First-principles data

NaLi2BiBr6 in R3, rhombohedral, neutral Na monovacancy, 40-atom simulation cell by DFT (r2SCAN) → mean radial displacement of the defect's first coordination shell (positive outward) -0.047 Å, maximum displacement of a host atom from its unrelaxed position 0.216 Å
YNi11Si in C2/m, neutral Y-on-Ni antisite (next to 12 Ni, 1 Si and 1 Y), 26-atom cell by DFT (r2SCAN) → mean radial displacement of the defect's first coordination shell (positive outward) 0.142 Å, maximum displacement of a host atom from its unrelaxed position 0.599 Å